First-principles data

compound; space group; functional; result
AuIr2Te4; Fd-3m; r²SCAN+rVV10; bulk modulus 99 GPa
YCu2Al5; Immm; r²SCAN; "permittivity at 633 nm (ε1) 4.7; permittivity at 633 nm (ε2) 33"
Ga6Pd4Y; P-6m2; r²SCAN; "electrons per atom (filled shells, Y 4d) 1.9; band centre from the Fermi level (filled shells, Y 4d) -2.52 eV; electrons per atom (filled shells, Pd 4d) 9.3; band centre from the Fermi level (filled shells, Pd 4d) -3.79 eV; electrons per atom (filled shells, Ga 4s) 1.1; band centre from the Fermi level (filled shells, Ga 4s) -6.65 eV"
As4Ni2Pd2Ti2Zr; Pm; r²SCAN; states at the Fermi level 0.24 per eV per atom
Cu2O12S3; C2/c; r²SCAN; "electron mass (at 9° from the normal to the bc plane) 1.1 m_e; electron mass (along b) 9.0 m_e"
Ca5Y3Mn3Ti5O24; P1; HSE; computed band gap 1.84 eV
Ba5In2Al3Sn; P-6m2; r²SCAN; "shear modulus 17.2 GPa; Young's modulus 43.5 GPa; Poisson ratio 0.26; density 4.97 g/cm³; hydrostatic bulk modulus 30.5 GPa; universal anisotropy index 0.15"
Ga3GeRh2Sc3; P-62m; r²SCAN; volume 17.2 Å³/atom